{"compound": "a-InGaZnO4 (low density, 5.53 g/cc)", "system": "O atom (bonded to 1 In and 2 Ga; 2.97 Å from the defect) at an O vacancy holding two H (charge +2; as one H on metal and a hydroxyl; the missing O was bonded to 1 In and 2 Ga; nearest metals Ga at 1.7 Å, In at 2.2 Å, Ga at 2.5 Å, Zn at 3.0 Å and Ga at 3.5 Å)", "method": "LAK on r2SCAN geometries", "remark": "such values missed their lab check; a learned potential made the glass", "quadrupole coupling C_Q of ¹⁷O [MHz]": 3.55}